| Formula | Case | Theory | Remark | Surface-normal component of the infrared intensity per cell [km/mol] |
|---|---|---|---|---|
| α-cristobalite SiO2(101) surface with 4.9 single silanol groups per nm² | band of the O-H stretch of weakly hydrogen-bonded OH bonded to Si (the lower in wavenumber of 2 such; one mode per cell) at the reacting site before the step Sn-O-H* + HfCl4 → Sn-O-HfCl3* + HCl (earlier: SnCl4 binds at O-H and loses Cl as HCl, then H2O replaces the grafted group's Cl with OH, releasing HCl (three times)), cell area 1.6 nm² | DFT-PBEsol | not checked against measurements | 14 |